diffusion of the pair of substitutional Si and a vacancy on Ta sites along the (0001) twin boundary in WC-type TaN by DFT (r2SCAN) (remark: not checked against measurements) => Em along [112̄0] 3.80 eV, Em along [1̄100] 3.80 eV
TiRu [Pm3̄m, cubic], vacancy-mediated migration of Y, Y substituting for Ru together with an Ru vacancy as the initial state, whose lowest-energy solute-vacancy complex places Y on an Ti site by RPBE on r²SCAN geometries (remark: not checked against measurements; a structure wasn't relaxed in its final electronic state; an upper bound; activation energies built on it missed their lab check) => migration barrier in all three dimensions 4.17 eV, highest saddle-point energy for solute jumps, relative to the most stable solute–vacancy pair 1.73 eV
vanadium nitride [P6̄m2, hexagonal], vacancy-mediated migration of Ga, on the N sublattice, in a pair with one N vacancy by RPBE on r²SCAN geometries (remark: not checked against measurements; a structure wasn't relaxed in its final electronic state; an upper bound; activation energies built on it missed their lab check) => migration energy in the (001) plane 3.05 eV, Em (3D), upper bound 3.99 eV, highest saddle-point energy for solute jumps, relative to the most stable solute–vacancy pair 1.05 eV
V2AlC [P63/mmc], Ti migration by the vacancy mechanism, on Al's site, paired with a vacancy of Al by RPBE on r²SCAN geometries (remark: not checked against measurements; activation energies built on it missed their lab check) => migration energy in the (001) plane 0.99 eV, highest saddle-point energy for solute jumps, relative to the most stable solute–vacancy pair 0.99 eV
dimolybdenum carbide [Pbcn, orthorhombic], Reᵢ diffusion, cell edges ordered a < c < b by PBEsol on r²SCAN geometries (remark: not checked against measurements) => Em along [001] 0.72 eV, migration barrier in all three dimensions 1.01 eV, dissolution energy of Re at the rate-limiting saddle point (reference: bulk rhenium) 6.86 eV, energy of the true interstitial relative to the lowest-energy configuration, in which it occupies a host site 0.15 eV, interstitial migration energy Em along a path that never takes a substitutional site 0.57 eV
trimolybdenum silicide [Pm3̄n, cubic], Mo vacancy hopping, diffusion of the material's own atoms by DFT (r2SCAN) (remark: not checked against measurements; an upper bound; activation energies built on it missed their lab check) => migration barrier in all three dimensions 3.27 eV
zinc-blende aluminum arsenide, Cᵢ diffusion, path: the lowest for long-range travel, charge -2 by hybrid DFT (HSE06) (remark: not checked against measurements) => migration energy barrier 0.99 eV
tungsten carbide [P6̄m2, hexagonal], vacancy-mediated migration of Ir, on the C sublattice, in a pair with one C vacancy by RPBE on r²SCAN geometries (remark: not checked against measurements; activation energies built on it missed their lab check) => migration energy in the (001) plane 3.82 eV, Em (3D), upper bound 4.73 eV, highest saddle-point energy for solute jumps, relative to the most stable solute–vacancy pair 3.82 eV
rutile GeO2 [P42/mnm], Ag migration by the interstitial mechanism, path: the lowest for long-range travel along one line, charge +1 by hybrid DFT (HSE06) (remark: not checked against measurements) => migration energy barrier 0.21 eV
niobium nitride [P6̄m2, hexagonal], vacancy-mediated migration of Rh, on the Nb sublattice, in a pair with one Nb vacancy by optB86b-vdW on r²SCAN geometries (remark: not checked against measurements; activation energies built on it missed their lab check) => migration energy in the (001) plane 2.99 eV, Em (3D), upper bound 3.65 eV, highest saddle-point energy for solute jumps, relative to the most stable solute–vacancy pair 2.75 eV
tantalum hemicarbide [P3̄m1, trigonal], Irᵢ diffusion by RPBE on r²SCAN geometries (remark: not checked against measurements) => migration energy in the (001) plane 3.45 eV, Em (3D), upper bound 3.60 eV, dissolution energy of Ir at the rate-limiting saddle point (reference: bulk iridium) 8.54 eV
vacancy-mediated diffusion of substitutional Si paired with a vacancy on the Al sublattice along the Σ3 (111)[11̄0] symmetric tilt boundary of CsCl-type RhAl by DFT (r2SCAN) (remark: not checked against measurements) => Em along [11̄0] 2.08 eV, Em along [112̄] 2.08 eV, migration barrier along the easiest direction, referenced to bulk -0.28 eV, migration barrier in the easiest direction minus the bulk's, plus the segregation energy -1.48 eV
NbC [Fm-3m], Sb migration by the vacancy mechanism, on Nb's site, paired with a vacancy of Nb by DFT (r2SCAN) (remark: not checked against measurements; activation energies built on it missed their lab check) => migration barrier in all three dimensions 4.73 eV, highest saddle-point energy for solute jumps, relative to the most stable solute–vacancy pair 2.40 eV
diffusion of the pair of substitutional P and a vacancy on Ti sites along the (113) twin boundary in C54 TiSi2, axes ordered a < b < c by DFT (r2SCAN) (remark: not checked against measurements; a path might leave an antisite behind; may depend on the cell's width; a lower path may exist) => migration energy barrier for the in-plane direction perpendicular to [11̄0] 4.66 eV
Ti₂CN [I4₁/amd, tetragonal], vacancy-mediated migration of Mg, atomically ordered alloy, impurity substituting for titanium and paired with a vacant titanium site by DFT (r2SCAN) (remark: not checked against measurements; activation energies built on it missed their lab check) => migration barrier in all three dimensions 4.34 eV, highest saddle-point energy for solute jumps, relative to the most stable solute–vacancy pair 3.44 eV
wurtzite beryllium oxide [P6₃mc, hexagonal], Wᵢ diffusion, path: the lowest for long-range travel within one plane, charge +2 by hybrid DFT (HSE06) (remark: not checked against measurements) => migration energy barrier 1.56 eV
TiB2 [P6/mmm], Fe migration by the vacancy mechanism, on Ti's site, paired with a vacancy of Ti by RPBE on r²SCAN geometries (remark: not checked against measurements; activation energies built on it missed their lab check) => migration energy in the (001) plane 4.97 eV, Em (3D), upper bound 8.27 eV, highest saddle-point energy for solute jumps, relative to the most stable solute–vacancy pair 2.78 eV
diffusion of the pair of substitutional Mg and a vacancy on Al sites along the (112)[1-10] symmetric tilt grain boundary in θ-CuAl2 by DFT (PBEsol) (remark: not checked against measurements; the defect's lowest form includes an antisite, and might come apart; a lower path may exist) => Em along [11̄0] 1.39 eV, Em along [111̄] 1.39 eV, migration barrier along the easiest direction, referenced to bulk 0.42 eV, migration barrier in the easiest direction minus the bulk's, plus the segregation energy -0.52 eV
diffusion of the interstitial O along the coincidence interface of Si-terminated CoSi2(111) with Ru(0001), 7:13 surface unit cells, twist angle 5.2°, in-plane strain in Ru of 2% and 2% by DFT (PBEsol) (remark: the same calculation in r2SCAN missed its lab check; an idealized interface) => Em along [1̄01] 1.51 eV, Em along [12̄1] 1.51 eV, migration barrier along the easiest direction, referenced to bulk 0.62 eV, migration barrier in the easiest direction minus the bulk's, plus the segregation energy -0.15 eV
Pd2Si [P-62m], Ta migration by the interstitial mechanism by RPBE on r²SCAN geometries (remark: not checked against measurements) => Em along [001] 2.15 eV, Em (3D), upper bound 3.14 eV, dissolution energy of Ta at the rate-limiting saddle point (reference: bulk tantalum) 3.43 eV
3C-silicon carbide, Moᵢ diffusion, path: the lowest for long-range travel, charge +1 by DFT (r2SCAN) (remark: not checked against measurements) => migration energy barrier 1.68 eV, pressure derivative of the migration barrier, dE_m/dP 0.2 Å^3, strain derivative of the migration barrier for biaxial strain in the (001) plane (tensile positive), minimum over orientations -12 meV/%, dE_m/dε for in-plane biaxial strain, (001) plane (ε > 0 in tension, max. over orientations) 12 meV/%, (∂Em/∂ε)_min over orientations, uniaxial stress along [110], tension positive -29 meV/%, max. dE_m/dε over orientations (uniaxial stress ∥ [110], tensile ε > 0) 29 meV/%
niobium diboride [P6/mmm, hexagonal], Tiᵢ diffusion by optB86b-vdW on r²SCAN geometries (remark: not checked against measurements) => migration energy in the (001) plane 1.03 eV, migration barrier in all three dimensions 1.45 eV, dissolution energy of Ti at the rate-limiting saddle point (reference: bulk titanium) 10.09 eV, energy of the true interstitial relative to the lowest-energy configuration, in which it occupies a host site 0.47 eV, interstitial migration energy Em along a path that never takes a substitutional site 0.58 eV
HfC [Fm-3m], Ni migration by the interstitial mechanism by DFT (r2SCAN) (remark: not checked against measurements) => migration barrier in all three dimensions 1.24 eV, dissolution energy of Ni at the rate-limiting saddle point (reference: bulk nickel) 6.20 eV
Al₃Ru₂ [I4/mmm, tetragonal], vacancy-mediated migration of Mg, on the Ru sublattice, in a pair with one Ru vacancy by PBEsol on r²SCAN geometries (remark: not checked against measurements; an upper bound; activation energies built on it missed their lab check) => migration energy in the (001) plane 3.19 eV, Em (3D), upper bound 6.47 eV, highest saddle-point energy for solute jumps, relative to the most stable solute–vacancy pair 2.18 eV